- SiO₂ on (001) silicon (model 4), Si dangling bond (backed by three Si, a model of the Pb1 centre) near the interface, in the silicon, 0.8 Å away from interface 2: HISS (remark: one site in one model; the same calculation in HSE06 failed its lab check) defect level (+1/0) above EV of silicon 0.01 eV, defect level (0/-1) above EV of silicon 1.36 eV